ωB97M-V//r2SCAN+rVV10 predicts that the reaction [C5H13O2Si]* + Ru(EtCp)2 → EtCp* + [C5H13O2Si]Ru(EtCp)* (Ru(EtCp)2 = bis(ethylcyclopentadienyl)ruthenium) at a full inhibitor layer of trimethoxy(propyl)silane (bound by Si(nPr)(OMe)3 + H* → SiC5H13O2* + CH4O; 2.5 per nm²) on amorphous HfO2 with 6.7 OH per nm² (1.19 nm² cell) (remark: not checked against measurements; from a constrained structure, not a true saddle; one patch of a glass that a learned potential made) has a transition-state energy (relative to the separated reactants) of 3.94 eV and an activation barrier (from the adsorbed state) of 4.82 eV. rev-vdW-DF2 on r2SCAN+rVV10 geometries gives one Ne atom in amorphous SiO2 (densified) (remark: not checked against measurements; the glass is a bond-switching model) a solution energy at the lowest site (from the free gas, negative if bound, median over 5 cells) of -0.07 eV. HSE06 (relaxed in HSE06) + transition-state theory with r2SCAN prefactors predicts that low-density a-InGaZnO4 containing one V_O, ρ = 5.24 g cm⁻³ (structure 1, 168 atoms per cell) (remark: a learned potential made the glass; not checked against measurements; corrected for the glass's own relaxation) has a log10 of the defect's diffusivity in cm²/s (charge +2, at 100 °C) of -20.0, a log10 of the defect's diffusivity in cm²/s (charge +2, at 200 °C) of -16.2, a log10 of the defect's diffusivity in cm²/s (charge +2, at 300 °C) of -13.7 and a log10 of the defect's diffusivity in cm²/s (charge +2, at 400 °C) of -12.1. DD-PBE0 on HSE06 geometries gives the hydrogen interstitial in GaP (charge 0, spin 1/2, about C3v symmetry, nucleus: P with 4 Ga at 2.35 to 2.36 Å, 4.52 Å from the atom with the most spin, mean of 6 alike) (remark: this charge is never the stable one) a net spin on the atom (in its Voronoi cell) of 0.007 electrons. r2SCAN+rVV10 predicts that the band of the As-H stretch of AsH2 bonded to Si (the higher in wavenumber of 2 such; one mode per cell) at the reacting site after the step AsH3(g) → AsH2* + H* (at neighbouring atoms of two dimers in one row (bare Si and bare Ge)) on clean (2 × 1) Si(001) surface (2.4 nm² supercell) (remark: the product may have lower forms) has a harmonic wavenumber of 2154 cm-1, an anharmonic wavenumber (Morse estimate) of 2074 cm-1 and a harmonic wavenumber with D in place of H of 1533 cm-1. rev-vdW-DF2 predicts that Hdmap adsorbed on Ni-terminated δ-Ni2Si(100) (axes b < a < c) (Hdmap: 1-dimethylamino-2-propanol) has a shortest bond from adsorbate O to surface Ni of 2.08 Å, a shortest bond from adsorbate N to surface Ni of 2.07 Å, a longest C-C bond length within the adsorbate of 1.53 Å, a C-O bond length within the adsorbate of 1.47 Å and a longest C-N bond length within the adsorbate of 1.49 Å. LAK on r2SCAN geometries gives an O atom (bonded to 3 In and 1 Ga at 1.85 to 2.54 Å) in amorphous indium gallium zinc oxide with an atomic ratio of In:Ga:Zn = 4:1:1 (undefected host, quenched structure no. 1) (remark: such values missed their lab check; a learned potential made the glass) a quadrupole coupling C_Q of ¹⁷O of -2.07 MHz. DFT-r2SCAN predicts that an O atom (bonded to 2 In and 2 Zn; 3.75 Å from the defect) at an O vacancy (charge +2; the missing O was bonded to 2 In and 2 Zn; nearest metals Zn at 2.0 Å, Zn at 2.4 Å, In at 2.4 Å, In at 2.7 Å and Zn at 3.0 Å) in amorphous indium gallium zinc oxide with an atomic ratio of In:Ga:Zn = 5:1:6 (remark: such values missed their lab check; a learned potential made the glass) has a quadrupole coupling C_Q of ¹⁷O of 2.86 MHz and a field-gradient asymmetry η of 0.70. r2SCAN+rVV10 predicts that NH3 adsorbate on a bare β-Mo2N(001) slab (molecular adsorption, coverage 0.69 nm⁻²) (remark: the surface is metastable, as it has a lower form) has a deformation energy of the surface of 0.10 eV, a deformation energy of the adsorbate of 0.00 eV, an interaction energy of the deformed adsorbate and surface of -1.40 eV, a nonlocal dispersion term of the adsorption energy of -0.18 eV, a zero-point energy change on adsorption of 0.11 eV and a highest harmonic wavenumber of the adsorbate of 3555 cm-1. rev-vdW-DF2//r2SCAN+rVV10 gives the reaction N-H* + Si2H6 → N-SiH2(SiH3)* + H2 on amorphous Si3N4 with 4.3 NH2 and 4.3 NH per nm² (1.16 nm² cell) (remark: not checked against measurements; its edge-sharing tetrahedra may be unusually reactive; one patch of a glass that a learned potential made; the slab has a lower form) a reaction energy (from the separated reactants to the adsorbed products) of -0.67 eV, a reaction energy (from the separated reactants to the separated products) of -0.61 eV and a desorption energy of the gaseous product of 0.06 eV. harmonic transition-state theory on rev-vdW-DF2 predicts that the reaction cyclo[CH2CH2CH2CH2CH2CH2]* → cyclo[CH2CH2CH2CH2CH2CH]* + H* on Ir(111) (remark: this method missed its lab check on barriers) has a log10 of the forward rate constant in s⁻¹ (200 °C) of 7.1, a log10 of the forward rate constant in s⁻¹ (300 °C) of 8.2, a log10 of the forward rate constant in s⁻¹ (400 °C) of 8.9, a log10 of the backward rate constant in s⁻¹ (300 °C, per site at unit coverages) of 7.0 and a log10 of the reaction probability per collision from the gas (300 °C) of -1.0. harmonic transition-state theory on optB88-vdW//rev-vdW-DF2 gives the reaction CH3NH* → CH2NH* + H* on Ru(10-15) (remark: the same calculation in rev-vdW-DF2 missed its lab check on barriers) a log10 of the forward rate constant in s⁻¹ (200 °C) of 7.5, a log10 of the forward rate constant in s⁻¹ (300 °C) of 8.4, a log10 of the forward rate constant in s⁻¹ (400 °C) of 9.1 and a log10 of the backward rate constant in s⁻¹ (300 °C, per site at unit coverages) of 6.7.